Simulation summary

We ran r2SCAN meta-GGA on Co3Pd3In2Bi2 [Pmm2] (on the lattice of Co3Ag3In2Bi2) and found that its density of states within about 0.2 eV of the Fermi level is 0.519 states/eV per atom, its spin polarisation near the Fermi level is -26.79 % and its largest spin moment on one atom is 1.888 μB.

When PbCaNb2O6 [P4/mmm] is calculated with WC, the density of states within about 0.2 eV of the Fermi level is 0.333 states/eV per atom.

When ordered W0.5Mo0.5O3 [#123] is calculated with DFT (PBEsol) (remark: doubtful), the density of states within about 0.2 eV of the Fermi level is 0.102 states/eV per atom.

We ran rev-vdW-DF2 on CrTaTe4 [#10] (-1% [010] uniaxial strain) and found that its density of states within about 0.2 eV of the Fermi level is 0.393 states/eV per atom, its spin polarisation near the Fermi level is -8.21 %, its largest spin moment on one atom is 2.657 μB, its energy relative to the unstrained cell is 0.451 meV/atom and its uniaxial stress, positive in tension is -0.620 GPa.